When the recoil ejection of Mo from the surface of clean Mo(110) + 1.2 F/nm² (Mo given momentum along the outward surface normal, 10 Mo-Mo and 1 Mo-F bonds to the rest of the surface, Δz = 1.48 Å below the highest atom, 0.84 nm² cell, 0 K) is calculated with RPBE on r2SCAN geometries (remark: the same calculation in r2SCAN missed its lab check on differences between elements' cohesive energies), the frozen-atom removal energy (to take neutral Mo far away with every atom frozen) is 6.65 eV.
We ran HSE06 on r2SCAN geometries on the recoil ejection of O from the surface of bare anatase TiO2(001) (PKA: O with 3 O–Ti bonds to the surface, depth from topmost atom: 0.92 Å, direction: outward normal, cell: 1.28 nm², temperature: 0 K) (remark: not checked against measurements) and found that its frozen-atom removal energy (to take neutral O far away with every atom frozen) is 8.25 eV.
When the recoil ejection of Al from the surface of clean Al(111) + 1.2 O/nm² (Al given momentum along the outward surface normal, 9 Al-Al and 1 Al-O bonds to the rest of the surface, Δz = 0.76 Å below the highest atom, 0.83 nm² cell, 0 K) is calculated with r2SCAN (remark: this method missed its lab check on differences between elements' cohesive energies), the frozen-atom removal energy (to take neutral Al far away with every atom frozen) is 4.95 eV.
When the recoil ejection of SiF from the surface of F-modified H-Si(110) (originally one H on each top Si, 9.6 F/nm² in place of H) (entire SiF fragment knocked perpendicularly away from the surface, initially held by 3 Si–Si bonds with its Si atom 1.34 Å lower than the highest atom, lateral cell area 1.25 nm², 0 K) is calculated with PBEsol on r2SCAN geometries (remark: the same calculation in r2SCAN missed its lab check on differences between elements' cohesive energies), the frozen-atom removal energy (to take neutral SiF far away with every atom frozen) is 6.22 eV.
We ran RPBE on r2SCAN geometries on the recoil ejection of NH4 from the surface of aminated monoclinic HfO2(001), with 3.8 bridging NH2 and 3.8 bridging OH per nm², then modified (added HCl: 5.7 per nm²) (non-covalently held NH4, kicked as one body along the outward surface normal, N depth 0.54 Å from the topmost atom, 1.06 nm² cell, 0 K) (remark: not checked against measurements; it's an ion on the surface but leaves neutral, so this includes moving an electron) and found that its frozen-atom removal energy (to take neutral NH4 far away with every atom frozen) is 4.75 eV.
When the recoil ejection of H from the surface of Ge(100)(2×1) with every dimer capped by SH on one atom and H on the other, the SH groups all on the same side of the row (primary knock-on atom H in the topmost position, 1 H–S bond to the slab, directed along the normal toward vacuum, 1.28 nm² cell, 0 K) is calculated with r2SCAN (remark: this method missed its lab check on differences between elements' cohesive energies), the frozen-atom removal energy (to take neutral H far away with every atom frozen) is 3.69 eV.
We ran r2SCAN on the recoil ejection of ZnBr from the surface of rearranged amorphous InGaZnO4 with OH, then modified by replacing OH with Br (6.9 per nm²) (kick along the outward normal to the group ZnBr as a whole with ligands that it shared with its neighbours, which has 2 Zn-O, 1 Zn-Br, 1 Br-In and 1 Br-Zn bonds to the surface and whose Zn lies 1.66 Å below the highest atom, 1.16 nm² cell at 0 K) (remark: not checked against measurements; a learned potential made the glass) and found that its frozen-atom removal energy (to take neutral ZnBr far away with every atom frozen) is 6.37 eV.
When the recoil ejection of CuH from the surface of clean Cu(111) + 1.5 H/nm² (kick along the outward normal to the group CuH as a whole with ligands that it shared with its neighbours, which has 9 Cu-Cu and 2 H-Cu bonds to the surface and whose Cu lies 0.96 Å below the highest atom, 0.66 nm² cell at 0 K) is calculated with r2SCAN (remark: this method missed its lab check on differences between elements' cohesive energies), the frozen-atom removal energy (to take neutral CuH far away with every atom frozen) is 4.83 eV.